Simulation summary

r2SCAN gives an orthorhombic GePd2Sr2(111) slab [Fdd2, orthorhombic] (outermost layer SrPd, subsurface Sr) a work function Φ of 2.74 eV.
HSE06 predicts that a lithium–magnesium defect pair (Li_Ga–Mg_Ga) in wurtzite gallium(III) nitride [P63mc, hexagonal] has an association energy (Fermi energy at mid-gap, positive = bound) of -0.62 eV and an association energy (Fermi energy at the conduction band edge, positive = bound) of -1.00 eV.
PBE0 predicts that a lanthanum–zirconium defect pair (La_Hf–Zr_Hf) in monoclinic hafnium dioxide [P21/c, monoclinic] has a (2+/1+) defect level above the top of the valence band of 0.60 eV, a (1+/0) defect level above the top of the valence band of 0.69 eV and a (0/1-) defect level above the top of the valence band of 1.12 eV.
r2SCAN gives a cubic Al16Ir7Sc6(110) slab [Fm-3m, cubic] (outermost layer 2 Al, subsurface 2 Sc) a work function Φ of 4.09 eV.
r2SCAN+rVV10 with HSE06 band edges gives Sn on In's site in InSbS3 [Pnma] (in the growth that favours it most) (remark: further charges may be stable) a defect formation energy E^f for a mid-gap Fermi level of -0.28 eV.
r2SCAN with HSE06 band edges gives Ag on Ga's site in Ag2Ga2SeS3 [C2] (remark: further charges may be stable) a no. of unpaired e⁻ (charge 0) of 0.00, a no. of unpaired e⁻ (charge -1) of 1 and a no. of unpaired e⁻ (charge -2) of 0.00.
HSE06 gives interstitial H in H-LaBO3 [P21/m] a (1+/1-) defect level above the top of the valence band of 3.42 eV and a (1+/1-) defect level below the bottom of the conduction band of 2.83 eV.
r2SCAN+U predicts that Ba2NiF6 [I4/mmm] has a volume per atom of 14.9 Å3/atom.
r2SCAN gives an orthorhombic La3Ni3Si7(001) slab [Amm2, orthorhombic] (outermost layer half a plane of La, subsurface Ni) a work function Φ of 1.73 eV.
r2SCAN+rVV10 with HSE06 band edges predicts that nickel at the germanium position in rhombohedral ordered GeTe0.75Se0.25 [R3m, rhombohedral] (9b site (0.16, 0.84, 0.33)) has a no. of unpaired e⁻ (charge 0) of 2 and a no. of unpaired e⁻ (charge -2) of 0.00.
r2SCAN predicts that the random-alloy phase of Nb5Ge0.75Ga2.25 [I4/mcm, tetragonal] has a formation energy of -0.45 eV per atom.
r2SCAN with HSE06 band edges predicts that erbium at the strontium position in orthorhombic NO3PSr2 [Pnma, orthorhombic] (Wyckoff position 4c at (0.01, 0.25, 0.2), growth conditions giving the defect its lowest formation energy) (remark: further charges may be stable) has a formation energy at the VBM for charge state +1 of -1.81 eV and a formation energy at the VBM for charge state 0 of 2.59 eV.
r2SCAN gives a monoclinic AlH2Na3O9P2(100) slab [C2/m, monoclinic] (outermost layer half a plane of Na, subsurface 2 O) an outward displacement of the outermost Na atoms relative to the slab centre of -0.12 angstrom.
r2SCAN predicts that a cubic Cu3Sn(110) slab [Pm-3m, cubic] (outermost layer half a plane of Cu, subsurface CuSn) has a direction-averaged surface stress (tensile positive) of 1.6 N/m.
HSE06 predicts that Cr on Al's site in Al8SbAs7 [F-43m] (site 16e at 0.13 0.13 0.13) has an E_ZPL (hole capture, initial charge -1) of 1.02 eV, a lattice reorganization energy λ (h⁺ capture, initial q = -1) of 0.14 eV, an average vibrational quantum for hole capture by a center of charge -1 of 34 meV, a lower bound on the Huang–Rhys factor S for hole capture in charge state -1 of 4.2, a classical hole capture barrier from the configuration coordinate diagram (initial charge -1) of 1.33 eV and an emission peak energy for radiative hole capture in charge state -1 of 0.88 eV.
r2SCAN+rVV10 gives a cubic ordered GaSb0.75As0.25(100) slab [P-43m, cubic] (outermost layer half a plane of Sb, subsurface 2 Ga) an outward displacement of the outermost Sb atoms relative to the slab centre of 0.10 angstrom.
r2SCAN gives an ordered inverse spinel zinc orthotitanate(100) slab (outermost layer half a plane of Zn, subsurface 2 O, from the bulk band edges) an electron affinity χ of 2.94 eV.
r2SCAN predicts that a rhombohedral Li7NbO6(11-23) slab [R3, rhombohedral] (outermost layer Li, subsurface Li and Li, from the bulk band edges) has a valence band maximum below the vacuum level of 4.89 eV.
r2SCAN with HSE06 band edges predicts that Nb on Mo's site in Zn3Mo2O9 [P21/m] (site 2e at 0.83 0.25 0.28) (remark: further charges may be stable) has a no. of unpaired e⁻ (charge 0) of 1 and a no. of unpaired e⁻ (charge -1) of 0.00.
r2SCAN predicts that an orthorhombic PPtSc(100) slab [Pnma, orthorhombic] (outermost layer Sc, subsurface Pt) has a direction-averaged surface stress (tensile positive) of -0.5 N/m.
r2SCAN predicts that rhombohedral O2SnV [R-3m, rhombohedral] has a net spin moment of 0.00 Bohr magnetons per atom.
r2SCAN predicts that the random-alloy phase of Ni0.062Zr0.938O2 [P21/c, monoclinic] has a volume per atom of 11.7 Å3/atom.
r2SCAN+U predicts that the (100) surface of NiO [Fm-3m] (ending in NiO over NiO, from the bulk band edges) has a valence band maximum below the vacuum level of 5.29 eV. In the lab, NiO (Fm-3m) shows an ionisation energy of 5.4 eV.
r2SCAN+U gives a monoclinic LuMoO4(010) slab [C2/c, monoclinic] (outermost layer 2 O, subsurface Lu, from the bulk band edges) a valence band maximum below the vacuum level of 6.10 eV.